| crystal | space group | system | method | remark | result | observed |
|---|---|---|---|---|---|---|
| TaInO$_4$(001) slab | C2/m | 13.2 Å film | N12 | - | calculated smallest direct gap 3.001 eV | - |
| PbSr$_4$S$_5$ | I4/mmm | - | GAM | - | calculated smallest direct gap 1.776 eV | - |
| Cd5STe4 | Imm2 | (100) surface, 4.5 Å film | hybrid DFT (HSE06) | - | calculated smallest direct gap 2.813 eV | - |
| rock-salt PbPo(001) slab | - | 13.1 Å film | LAK | - | calculated smallest direct gap 0.985 eV | - |
| TiMgO$_3$(010) slab | P-1 | 9.7 Å film | PBEsol+U | - | calculated smallest direct gap 3.651 eV | bulk TiMgO3 (geikielite, R-3): band gap = 3.7 eV |
| ScSbSe$_2$Te | Cm | isolated sheet, 1 layer | r²SCAN+D3(BJ) | - | calculated smallest direct gap 1.156 eV | - |
| Hg$_2$MgTe$_3$(010) slab | Cc | 13.7 Å film | HISS | - | calculated smallest direct gap 1.794 eV | - |
| Tl$_2$RbF$_7$(100) slab | Cmmm | 13.8 Å film | hybrid DFT (HSE06) | - | calculated smallest direct gap 4.118 eV | - |
| Cs$_2$GeCl$_5$Br | I4mm | - | HISS | - | calculated smallest direct gap 3.775 eV; hole eff. mass (directional harmonic avg.) 1.719 m_0 | - |
| Ag2HgGeSe2Te2 | Fmm2 | (110) surface, 15.3 Å film | hybrid DFT (HSE06) | - | calculated smallest direct gap 1.391 eV | - |
| Ga2SiS | I-42d | (110) surface, 5.9 Å film | hybrid DFT (HSE06) | - | calculated smallest direct gap 0.827 eV | - |
| CaS2C2O6F6 | R-3 | - | HSEsol | - | calculated smallest direct gap 8.523 eV | - |
| Sn$_4$MgTe$_5$ | R-3m | - | hybrid DFT (HSE06) | - | calculated smallest direct gap 0.405 eV | - |
| SbSeCl | P3m1 | isolated sheet, 3 layers | HSE12 | - | calculated smallest direct gap 0.640 eV | - |
| TiO$_2$-II | Pbcn | - | hybrid DFT (HSE06) | - | calculated smallest direct gap 4.296 eV | TiO2 (anatase, I41/amd): smallest direct gap = 3.5 eV |
| Ti2NAs | R3m | (11-20) surface, 4.7 Å film | r²SCAN+D3(BJ) | doubtful: the gap is so narrow that the bands may be crossed or inverted | calculated smallest direct gap 0.225 eV | - |
| NiO$_2$ | P6$_3$mc | isolated sheet, 4 layers | optPBE-vdW | - | calculated smallest direct gap 1.156 eV | - |
| ordered Sc$_{0.5}$Ga$_{0.25}$Al$_{0.25}$N(010) slab | C2/m | 4.6 Å film | HISS | - | calculated smallest direct gap 1.932 eV | - |
| Bi2S2Te | R-3m | - | HSE06+D3 | - | calculated smallest direct gap 1.904 eV | - |
| NaRbSe(100) slab | P4/nmm | 4.8 Å film | HSEsol | - | calculated smallest direct gap 2.206 eV | - |
| MgCaF$_4$(010) slab | C2/c | 10.8 Å film | DFT (LDA) | - | calculated smallest direct gap 6.291 eV | - |
| Ba2MgF6 | - | (100) film, about 8 Å thick (on the ordered crystal's own axes), with Br for the outermost F | HISS | - | calculated smallest direct gap 5.973 eV | - |
| AlGaBaTe$_4$ | P4/nbm | - | HSE12 | - | calculated smallest direct gap 1.990 eV | - |
| HfZrS3Se | C2/m | sheet, 2 layers | HSEsol | - | calculated smallest direct gap 1.546 eV; hole eff. mass (directional harmonic avg.) 0.241 m_0 | - |
| suredaite (SnPbS$_3$) | - | (010) face, 7.8 Å film | hybrid DFT (HSE06) | - | calculated smallest direct gap 3.128 eV | bulk SnPbS3 (orthorhombic, Pnma): band gap = 1.05 eV |
| ordered NiSe$_{0.5}$S$_{1.5}$ | P-3m1 | isolated sheet, 1 layer | HISS | - | calculated smallest direct gap 1.684 eV | - |
| TlF(010) slab | Pmmn | 4.4 Å film | hybrid DFT (HSE06) | - | calculated smallest direct gap 4.823 eV | - |
| RhSb$_2$ | P2$_1$/c | - | hybrid DFT (HSE06) | - | calculated smallest direct gap 0.293 eV | - |
| AlHg$_2$AgS$_4$ | I-42m | - | DFT (PBEsol) | - | calculated smallest direct gap 0.489 eV | - |
| PbSbO$_2$I | - | (110)-oriented film, about 11 Å thick (on the ordered crystal's own axes), with Br for the outermost I | DFT (r2SCAN) | - | calculated smallest direct gap 2.795 eV | - |
| Cd$_2$OSe(100) slab | Cmc2$_1$ | 5.6 Å film | hybrid DFT (HSE06) | - | calculated smallest direct gap 1.751 eV | - |
| ordered Cd$_{0.5}$Hg$_{0.5}$S(010) slab | Pmc2$_1$ | 21.5 Å film | r²SCAN+rVV10 | - | calculated smallest direct gap 0.931 eV | - |